Calculated properties

formula, symmetry, functional, result
hexagonal ZnCuAgY3Al3, No. 174, DFT (r2SCAN), density of states within about 0.2 eV of the Fermi energy 0.478 states/eV per atom
tetragonal Au2Rh2Sr4CN, No. 139, DFT (LDA), density of states within about 0.2 eV of the Fermi energy 0.316 states/eV per atom
RuAu3Al4, P4/mmm, DFT (PBEsol), density of states within about 0.2 eV of the Fermi energy 0.403 states/eV per atom
hexagonal GaTlHf4N2, No. 187, DFT (PBEsol), density of states within about 0.2 eV of the Fermi energy 0.310 states/eV per atom
RuIr2AgCu4, R-3m, DFT (r2SCAN), density of states within about 0.2 eV of the Fermi energy 1.146 states/eV per atom
RhNi2Sn, P4/mmm, DFT (PBEsol), density of states within about 0.2 eV of the Fermi energy 1.092 states/eV per atom; average electron speed at the Fermi level 2.135 10⁵ m/s; DOS spin polarization near E_F -18.20 %; maximum site-projected spin moment 0.190 Bohr magnetons
orthorhombic Zr3C4, No. 71, DFT (PBEsol), density of states within about 0.2 eV of the Fermi energy 0.382 states/eV per atom
NbPt3, I4/mmm, revTPSS, density of states within about 0.2 eV of the Fermi energy 0.511 states/eV per atom; average electron speed at the Fermi level 4.649 10⁵ m/s